Computed values

ordered Mg0.5Zn0.5O (space group P3m1), 50% unlike-species pairs, P3m1 ordering | r2SCAN+D3(BJ) (remark: doubtful: it includes the strain energy of another functional's geometry) | relative energy taking the P3m1 atomic ordering with 33% unlike-species pairs as zero: -2.109 meV/atom
Ga2AlN3 (space group P63mc) | PET-OMAD-S (machine-learned potential) | relative energy taking the P3m1 atomic ordering with 33% unlike-species pairs as zero: 0.104 meV/atom
ordered CdS0.5Se0.5 (space group P3m1), 17% unlike-species pairs, P3m1 ordering | GGA-PBEsol | relative energy taking the P3m1 atomic ordering with 33% unlike-species pairs as zero: -0.318 meV/atom
GaAlN2 (space group P3m1), P3m1 order with 50% unlike pairs | SevenNet-0 (machine-learned potential) | relative energy taking the P3m1 atomic ordering with 33% unlike-species pairs as zero: 0.543 meV/atom
CdHgS2 (space group P3m1), P3m1 order with 17% unlike pairs | TPSS (remark: doubtful: it includes the strain energy of another functional's geometry) | relative energy taking the P3m1 atomic ordering with 33% unlike-species pairs as zero: -0.754 meV/atom